First-principles data

1. perovskite-phase CaTiO3 with Sr occupying 1 of the Ca sites and Zr occupying 1 of the Ti sites in 8 formula units, a single unstressed quasi-random cell: HSE06 on r²SCAN+rVV10 geometries (remark: not checked against measurements; the perovskite cell's tilts and polarity may come from its cation order) energy relative to 0.875 perovskite CaTiO3 + 0.125 perovskite SrZrO3 59.0 meV per formula unit